DFT results

With rev-vdW-DF2, we obtain for Ti(NH2)(HI)I3 adsorbed on N/Ti-terminated TiN(100) (remark: a pose with a barely broken bond is lower; some starts fell apart, so it may be short-lived) a d_Ti–N of the adsorbed species of 2.04 Å and a d_N–H of the adsorbed species of 1.03 Å.